Compound, Symmetry, Method, Computed band gap [eV]
Cd5STe2Se2, P1, DFT (PBEsol), 0.56